When HCOOH adsorbed on amorphous SiO2 with 4.1 OH per nm² (coverage 0.69 per nm², intact) is calculated with rev-vdW-DF2//r²SCAN+rVV10 (remark: the same calculation in r2SCAN+rVV10 missed its lab check; one small patch, and a learned potential made the glass; the surface is metastable, as it has a lower form), the Ead (negative values indicate attraction to the surface) is -0.84 eV.
We ran PBE0-D3(BJ)/SMD//B3LYP-D4 on aqueous-phase H2O2 oxidation of the Si-H bond in SiH3-H (3 further explicit waters, etchant at 1 mol/L, one-step oxidation) (remark: this method missed its lab check) and found that its overall free-energy barrier ΔG‡ (25 °C, largest climb from the reactants or any earlier minimum) is 127.7 kJ mol⁻¹ and its decadic logarithm of the Eyring–Polanyi rate per bond in s⁻¹ at 25 °C with etchant at 1 mol dm⁻³ is -9.6.
When a Ga atom (neighbours O at 1.90, 1.93, 1.97, 2.00 and 2.13 Å; H at 1.78 Å; nearest metal Ga at 2.75 Å; 1.78 Å from the defect) at interstitial H (charge 0; as H on metal; nearest metals Ga at 1.8 Å, Ga at 2.5 Å, Zn at 2.7 Å, Zn at 3.1 Å and Zn at 3.3 Å) in non-crystalline In–Ga–Zn oxide with [In]:[Ga]:[Zn] = 1:3:6 is calculated with HSE06 on r²SCAN geometries (remark: a learned potential made the glass; this form is never the stable one in HSE06), the site-projected s spin magnetisation (PAW sphere) is -0.015 electrons, the p contribution to the atom's net spin in its projector augmented-wave (PAW) sphere is 0.004 electrons and the spin-up minus spin-down d occupation in the atom's PAW sphere is 0.035 electrons.
We ran PBEsol on La-doped m-ZrO2 (P21/c), 12.5 cat% La, with 3.12% compensating O vacancies (stress-free, one quasi-random Zr28La4O62 cell) (remark: not checked against measurements) and found that its mean electronic dielectric constant is 5.19.
We ran r²SCAN+rVV10 on rescaled r²SCAN geometries on the bound vacancy–carbon pair in cubic palladium in Fm-3m, cubic (remark: not checked against measurements; run without spin, though r2SCAN would give the crystal moments; a site further from the vacancy may bind it more) and found that its log₁₀ cv for 50% C trapping at 100 °C (cv in vacancies per host atom) is -1.3, its log₁₀ cv for 50% C trapping at 400 °C (cv in vacancies per host atom) is -1.0 and its log₁₀ cv for 50% C trapping at 800 °C (cv in vacancies per host atom) is -0.9.
When SrTiO3 in the perovskite structure with 1 La and 1 Al substituting for Sr and Ti, respectively, per 4 f.u. (lowest arrangement found, (111) film at -2% biaxial strain, space group P1, pseudocubic axes a ≤ b ≤ c, single domain at 0 K and fixed strain) is calculated with PBEsol (remark: the same calculation in r2SCAN+rVV10 missed its lab check; for one orientation of the dopants; the cell is polar, so this may be a frozen ferroelectric's response; omits the quantum motion that keeps real SrTiO3 non-polar), the mean static relative permittivity is 76.6, the zero-frequency dielectric constant for E ⊥ film plane is 81.4, the zero-frequency relative permittivity along a is 67.3, the εb(0) is 113 and the static εr along c is 49.5.
When the ligand transfer F* + GeCl4 → Cl* + GeFCl3, which hands Cl to a top Al atom (originally bonded to 3 O and 3 F) on fluorinated α-Al2O3(0001) with 15.3 F/nm² (1.37 nm² cell) is calculated with r²SCAN+rVV10 (remark: not checked against measurements; a surface atom is also pulled from its site), the E(adsorbed products) − E(separated reactants) is 2.22 eV.
When monoclinic (P21/c) HfO2 with Ti on 6.25% of the cation sites (clamped to the polar phase's (001) plane at 0% biaxial strain, in its own lowest orientation, one quasi-random Hf30Ti2O64 cell) is calculated with r2SCAN (remark: not checked against measurements), the direction-averaged clamped-strain static permittivity is 19.0, the static εzz at fixed strain, z along the film normal, the long axis along z and the twofold axis normal to z is 15.8, the mean electronic dielectric constant is 4.70, the minimum principal value of the static relative permittivity tensor at fixed strain is 15.2, the second-largest principal static permittivity at constant strain is 20.7 and the highest principal static k value at fixed strain is 21.1.
We ran HISS on H_i in a-In-Ga-O (In:Ga = 1:1) (mean over sites) (remark: a learned potential made the glass; not checked against measurements; some of its traps are shallow in r2SCAN, and may ionise in a larger cell) and found that its reaction energy ΔE for converting the hydride to OH beside two trapped electrons in the -1 charge state is -0.26 eV.
When Sr-doped m-ZrO2 (P21/c), 3.12 cat% Sr, with 1.56% compensating O vacancies (clamped to the polar phase's (001) plane at -2% biaxial strain, in its own lowest orientation, one quasi-random Zr31SrO63 cell) is calculated with r²SCAN+rVV10 (remark: not checked against measurements), the shortest axis of the pseudocubic unit cell is 4.965 Å, the intermediate pseudocubic lattice parameter is 5.176 Å and the longest pseudocubic lattice parameter is 5.372 Å.
When one NO molecule on free-standing monolayer h-BN with a four-atom hole (one N and its three neighbours) whose 6 rim atoms are replaced by O is calculated with rev-vdW-DF2 on r²SCAN+rVV10 geometries (remark: r2SCAN+rVV10 missed its lab check on the few such cases measured; partly strain, at r2SCAN+rVV10's lattice constant), the permeation transition-state energy relative to the gas phase is 0.59 eV.
We ran r2SCAN on an In atom (neighbours O at 2.05, 2.12, 2.18, 2.23, 2.27 and 2.35 Å; nearest metal Zn at 3.07 Å) in non-crystalline In–Ga–Zn oxide with [In]:[Ga]:[Zn] = 3:1:2 (defect-free, quenched sample 6) (remark: not checked against measurements; a learned potential made the glass) and found that its initial-state In 1s core-level shift (CLS) from the mean In binding energy in the defect-free film is -0.09 eV.
We ran r2SCAN on an O atom (bonded to 3 In and 1 Zn; 2.63 Å from the defect) at an O vacancy holding one H (charge -1; as H on metal; the missing O was bonded to 1 In, 1 Ga and 2 Zn; nearest metals Zn at 1.9 Å, Ga at 1.9 Å, In at 2.2 Å, Zn at 2.3 Å and Zn at 3.4 Å) in non-crystalline In–Ga–Zn oxide with [In]:[Ga]:[Zn] = 5:1:6 (remark: such values missed their lab check; a learned potential made the glass; it may ionize in a larger cell; metals trap two of the electrons, and in HSE06 such forms are almost never as stable as charge +1) and found that its ¹⁷O quadrupole coupling constant (C_Q) is 2.60 MHz and its asymmetry ηQ of the quadrupole coupling tensor is 0.52.
When N on O's site in amorphous In2O3 (charge 0, with N bonded to In at 2.07 Å, In at 2.14 Å, In at 2.18 Å) is calculated with r2SCAN (remark: a learned potential made the glass), the Bader charge q_Bader of that N is -1.05 e.
When Zn and Ti co-doped wurtzite AlN (8.33% and 8.33% of cation sites, respectively) (stress-free, one quasi-random Al40Zn4Ti4N48 cell, single domain) is calculated with r²SCAN+rVV10 (remark: not checked against measurements), the piezoelectric tensor element e33 is 1.74 C/m2, the piezoelectric tensor element e31 is -0.59 C/m2, the piezoelectric tensor element e15 is -0.27 C/m2 and the substrate-clamped piezoelectric coefficient (e31,f) is -1.20 C/m2.
When Y-doped polar orthorhombic ZrO2 (Pca2₁) with Y on 6.25% of cation sites and charge-compensating vacancies on 1.56% of O sites ((001) film at -2% biaxial strain, one quasi-random Zr30Y2O63 cell, uniform polarization reversal through the tetragonal structure) is calculated with HSE06 on r²SCAN+rVV10 geometries, the computed bandgap energy (at the transition state) is 5.2 eV.
We ran r²SCAN + a Boltzmann size-effect model on tetragonal Au2Be in I4/mmm, tetragonal ((110) top surface, current along [1-10], single crystal with fully diffuse surfaces) (remark: not checked against measurements; its bulk resistivity comes from a calculation that missed its lab check) and found that its electrical resistivity at T = 295 K for a square cross-section interconnect line with 5 nm width is 25.5 micro-ohm cm, its electrical resistivity at T = 295 K for a square cross-section interconnect line with 10 nm width is 16.4 micro-ohm cm and its electrical resistivity at T = 295 K for a square cross-section interconnect line with 20 nm width is 12.0 micro-ohm cm.
We ran LDA on polar orthorhombic (Pca21) HfO2 with Ti on 3.12% of the cation sites (stress-free, one quasi-random Hf31TiO64 cell, single domain, axis 1 the long one and 3 along the polarization as counted from fluorite) (remark: not checked against measurements) and found that its elastic stiffness coefficient c44 (Voigt notation) is 95 GPa, its elastic stiffness coefficient c55 (Voigt notation) is 100 GPa and its elastic stiffness coefficient c66 (Voigt notation) is 143 GPa.
We ran DD-PBE0 on Cl_O in amorphous In-Ga-Zn-O (In:Ga:Zn = 2:3:1) (at an O site originally bonded to Ga at 1.88 Å, Ga at 2.02 Å, Zn at 2.12 Å, In at 2.22 Å) (remark: a learned potential made the glass; not checked against measurements; one site in one model) and found that its O vacancy filling energy relative to ½Cl2 (q = 0 empty, q = +1 filled, EF at the CBM, negative if exothermic) is -1.12 eV and its O vacancy filling energy relative to ½Cl2 (q = +2 empty, q = +1 filled, EF at the CBM, negative if exothermic) is -1.47 eV.
We ran LAK on r²SCAN geometries on Si-substituted GaN (P63mc, Ga-site dopant fraction 1.39%, dopant density 6.1×10²⁰ cm⁻³) (periodic array of neutral dopants, at the undoped r2SCAN lattice, no spin-orbit coupling) (remark: not checked against measurements) and found that its host-core-aligned shift of the valence band maximum (VBM) with doping is -0.034 eV, its valence-band-edge spectral weight after doping is 98 %, its Si contribution to the valence band maximum is 0.1 %, its CBM shift upon doping, with host-core alignment is -0.038 eV, its unfolded spectral weight of the conduction band minimum is 99 % and its CBM weight on Si is 0.4 %.
We ran DD-PBE0 on HSE06 geometries on the C_i defect in beta-silicon nitride (charge -1, spin 1/2, about Cs symmetry, nucleus: Si with 4 N at 1.73 to 1.74 Å, 4.8 Å from the atom with the most spin, mean of 2 alike) and found that its net spin within the atom's Voronoi cell is 0.001 electrons.
We ran LAK on r²SCAN geometries on an O atom (bonded to 2 In and 2 Zn; 3.60 Å from the defect) at interstitial H (charge -1; as a hydroxyl; nearest metals Zn at 2.3 Å, Zn at 2.4 Å, In at 2.5 Å, Ga at 2.6 Å and Ga at 2.8 Å) in amorphous In-Ga-Zn oxide (In:Ga:Zn = 1:1:2) (remark: such values missed their lab check; a learned potential made the glass; it may ionize in a larger cell; metals trap two of the electrons, and in HSE06 such forms are almost never as stable as charge +1) and found that its ¹⁷O quadrupole coupling constant (C_Q) is -1.98 MHz.
When CHCHCHCHCHO adsorbed on Rh(111) is calculated with rev-vdW-DF2 (remark: this method missed its lab check), the formation energy w.r.t. CH4(g) + H2O(g) + H2(g) is 4.41 eV.
We ran r²SCAN+rVV10//rev-vdW-DF2 on Al–C2H5 bond cleavage in Al(Me-amd)(C2H5)* to give Al(Me-amd)* and C2H5* on the Al/Ir-terminated (110) surface of IrAl (Me-amd: N,N'-dimethylacetamidinate) (remark: the same calculation in rev-vdW-DF2 missed its lab check; an earlier saddle may be higher) and found that its transition-state energy relative to the adsorbed reactant is 0.47 eV.